Zr4RhPd (Cmmm); r2SCAN; average Bader volume of Zr 17.2 Å³; average Bader volume of Rh 24.1 Å³; average Bader volume of Pd 22.6 Å³
Y3Ni2AuIn3 (P-62m); r2SCAN; average Bader volume of Y 16.1 Å³; average Bader volume of Ni 22.2 Å³; average Bader volume of Au 25.3 Å³; average Bader volume of In 23.9 Å³
NbV6W5 (Immm); r2SCAN; average Bader volume of Nb 15.7 Å³; average Bader volume of V 10.5 Å³; average Bader volume of W 19.3 Å³
Y5PtS4 (I4/mmm); r2SCAN; average Bader volume of Y 15.2 Å³; average Bader volume of Pt 33.7 Å³; average Bader volume of S 27.4 Å³
Rb2LiPuBr6 (P2_1/c); r2SCAN+U; average Bader volume of Rb 29.9 Å³; average Bader volume of Li 4.1 Å³; average Bader volume of Pu 21.2 Å³; average Bader volume of Br 42.0 Å³
Cu4TeS3 (Pmn2_1); r2SCAN; average Bader volume of Cu 13.4 Å³; average Bader volume of Te 30.6 Å³; average Bader volume of S 22.3 Å³
C16H6Cl2N4 (P2_1/c); r2SCAN+rVV10; average Bader volume of C 9.1 Å³; average Bader volume of H 6.1 Å³; average Bader volume of N 16.3 Å³; average Bader volume of Cl 29.1 Å³
Rb3GaO3 (C2/m); r2SCAN; average Bader volume of Rb 25.3 Å³; average Bader volume of Ga 9.8 Å³; average Bader volume of O 18.2 Å³
NiPtZn2 (Fm-3m); r2SCAN; average Bader volume of Ni 11.9 Å³; average Bader volume of Pt 19.1 Å³; average Bader volume of Zn 10.5 Å³
CdNpVO6 (C2/c); r2SCAN+U; average Bader volume of Cd 14.8 Å³; average Bader volume of Np 16.8 Å³; average Bader volume of V 7.4 Å³; average Bader volume of O 14.9 Å³
Pd2Te (I4/mmm); r2SCAN; average Bader volume of Pd 16.5 Å³; average Bader volume of Te 20.5 Å³
Mn3Pd2Te8 (C2/m); r2SCAN+rVV10; average Bader volume of Mn 12.6 Å³; average Bader volume of Pd 18.1 Å³; average Bader volume of Te 32.3 Å³
CaPd3P2 (C2/m); r2SCAN; average Bader volume of Ca 12.9 Å³; average Bader volume of Pd 17.3 Å³; average Bader volume of P 17.3 Å³
Hf2FeGe2 (C2/m); r2SCAN; average Bader volume of Hf 15.2 Å³; average Bader volume of Fe 13.5 Å³; average Bader volume of Ge 19.8 Å³
Ca4AlSn3 (Pmm2); r2SCAN; average Bader volume of Ca 16.3 Å³; average Bader volume of Al 36.6 Å³; average Bader volume of Sn 45.8 Å³
Ba2MgPt2 (Ibam); r2SCAN; average Bader volume of Ba 29.1 Å³; average Bader volume of Mg 7.7 Å³; average Bader volume of Pt 42.0 Å³
TaNbIr2Sn2 (Pm); r2SCAN; average Bader volume of Ta 15.4 Å³; average Bader volume of Nb 15.1 Å³; average Bader volume of Ir 24.6 Å³; average Bader volume of Sn 19.7 Å³
RbSiAsS4 (P2_1/m); r2SCAN+rVV10; average Bader volume of Rb 28.2 Å³; average Bader volume of Si 5.6 Å³; average Bader volume of As 18.7 Å³; average Bader volume of S 31.7 Å³
Na2MgHf2Te6 (C2/m); r2SCAN+rVV10; average Bader volume of Na 10.0 Å³; average Bader volume of Mg 6.7 Å³; average Bader volume of Hf 14.9 Å³; average Bader volume of Te 45.9 Å³
Ba2CoRhO6 (I4/mmm); r2SCAN+U; average Bader volume of Ba 20.4 Å³; average Bader volume of Co 7.9 Å³; average Bader volume of Rh 10.0 Å³; average Bader volume of O 11.6 Å³
Rb4K3LiBr8 (R-3m); r2SCAN+rVV10; average Bader volume of Rb 29.2 Å³; average Bader volume of K 21.6 Å³; average Bader volume of Li 5.0 Å³; average Bader volume of Br 47.4 Å³
BaTeO3 (Pnma); r2SCAN; average Bader volume of Ba 25.7 Å³; average Bader volume of Te 20.9 Å³; average Bader volume of O 17.7 Å³
Zr2FeCo (P4/mmm); r2SCAN; average Bader volume of Zr 14.4 Å³; average Bader volume of Fe 18.2 Å³; average Bader volume of Co 18.6 Å³
Ag2Au3Zn7 (P2/m); r2SCAN; average Bader volume of Ag 17.6 Å³; average Bader volume of Au 20.6 Å³; average Bader volume of Zn 13.8 Å³
Li4CrNbO6 (C2); r2SCAN+U; average Bader volume of Li 2.9 Å³; average Bader volume of Cr 7.5 Å³; average Bader volume of Nb 8.7 Å³; average Bader volume of O 13.4 Å³
MnNiCuZn (F-43m); r2SCAN; average Bader volume of Mn 11.2 Å³; average Bader volume of Ni 13.3 Å³; average Bader volume of Cu 12.8 Å³; average Bader volume of Zn 12.0 Å³
CsTl2BiF6 (P2_1/c); r2SCAN; average Bader volume of Cs 37.1 Å³; average Bader volume of Tl 31.7 Å³; average Bader volume of Bi 17.8 Å³; average Bader volume of F 17.7 Å³
Y4PdZn2Al (R-3m); r2SCAN; average Bader volume of Y 17.0 Å³; average Bader volume of Pd 31.1 Å³; average Bader volume of Zn 25.7 Å³; average Bader volume of Al 29.6 Å³
ScRu2Bi (Fm-3m); r2SCAN; average Bader volume of Sc 9.9 Å³; average Bader volume of Ru 19.1 Å³; average Bader volume of Bi 19.5 Å³
HfTiV2Ge2 (I4mm); r2SCAN; average Bader volume of Hf 14.9 Å³; average Bader volume of Ti 11.6 Å³; average Bader volume of V 12.5 Å³; average Bader volume of Ge 21.9 Å³
Eu3Rh4Al12 (P6_3/mmc); r2SCAN; average Bader volume of Eu 18.9 Å³; average Bader volume of Rh 33.1 Å³; average Bader volume of Al 11.4 Å³
Pd11In5 (P2/m); r2SCAN; average Bader volume of Pd 16.9 Å³; average Bader volume of In 15.1 Å³